First-principles data

nitrogen incorporated in place of oxygen in the amorphous In2O3 network, at an O site originally bonded to In at 2.02 Å, In at 2.10 Å, In at 2.16 Å by HISS (remark: a learned potential made the glass; not checked against measurements, and a related check on crystals missed; one site in one model) -> transition level below conduction band (+1/-1) 0.60 eV, transition level above valence band (+1/-1) 2.48 eV
substitutional N on the O site in amorphous In-Zn-O (In:Zn = 5:1), at an O site originally bonded to Zn at 1.97 Å, Zn at 2.01 Å, In at 2.16 Å, In at 2.18 Å by DD-PBE0 (remark: a learned potential made the glass; not checked against measurements, and a related check on crystals missed; one site in one model) -> transition level below conduction band (+1/-1) 0.60 eV, transition level above valence band (+1/-1) 1.81 eV